{"compound": "MnRb3O4", "space_group": "C2, no. 5", "method": "r²SCAN+U", "average QTAIM charge of Rb [e]": 0.86, "average QTAIM charge of Mn [e]": 1.94, "average QTAIM charge of O [e]": -1.13}